First-principles data

Within PET-OMAD-S (machine-learned potential), B2NP (No. 156) is found to have a bulk modulus of 214 GPa.

Hg2MgO7Zn4 (No. 160) was studied in HSE03, where its calculated Eg^dir equals 0.449 eV.

AlAuS2 (No. 122) was studied in MACE-MPA-0+D3(BJ) (machine-learned potential) (remark: doubtful: it relaxed to a cell whose proportions differ from the given one's by over 8%), where its atomic volume equals 20.5 A^3/atom.

Ag2BrH6IN2 (No. 6) was studied in r²SCAN+D4, where its εs equals 7.2.

Mg2CdZn3Te6 (P3m1) (+1.6% biaxial strain in the (0001) plane) was studied in r2SCAN, where its unit-cell parameter a equals 4.516 Å, its lattice constant c equals 21.74 Å, its calculated density equals 4.855 g cm⁻³, its mean distance to the closest neighbouring atom equals 2.716 Å, its shortest bond length from Mg to its first coordination sphere equals 2.779 Å and its longest Mg bond length in the first coordination shell equals 2.794 Å.

Within HSE06, Al3As2N (No. 36) is found to have a calculated bandgap of 2.29 eV.

Ca2N4SnZr (No. 10) (under 6 GPa) was studied in HSE12s (remark: without LO-TO splitting), where its highest optical phonon frequency at Γ equals 674 cm⁻¹.

Within r2SCAN, BaBO3 (P1) is found to have a calculated Eg^dir of 4.583 eV.

Ag3LaPt2 (No. 191) was studied in HSE06 (remark: without LO-TO splitting), where its highest optical phonon frequency at Γ equals 245 cm⁻¹.

Mg2Pd2Sc (No. 12) was studied in HSE03, where its atomic volume equals 17.8 A^3/atom.

Br2Fr (No. 12) was studied in LAK, where its calculated Eg^dir equals 2.338 eV.

Ba2SrZn3O6 (C2) was studied in r²SCAN+D3(BJ), where its heat of formation equals -2.30 eV per atom.

PbSiS4 (I-4) was studied in r2SCAN, where its bulk modulus equals 18 GPa.

C3GeSi (No. 166) was studied in rVV10, where its Hill-averaged shear modulus GH equals 138.6 GPa, its Hill Young's modulus EH equals 334.0 GPa, its second-order elastic constant C11 equals 363.9 GPa, its second-order elastic constant C12 equals 128.4 GPa and its second-order elastic constant C13 equals 55.66 GPa.

N3Ta2W (No. 190) was studied in PBEsol, where its lowest optical-branch frequency at the BZ center (negative for an imaginary mode) equals 107.1 cm⁻¹.

Hf8Rh2AgAu (I4/mmm) was studied in r2SCAN, where its DOS near EF (about ±0.4 eV) equals 0.565 states/eV per atom, its highest Γ-point phonon frequency of the simulation cell equals 176.8 cm⁻¹ and its E_mix (ref. Hf4RhAu and Hf4RhAg, both P4/mmm) equals -1.885 meV/atom.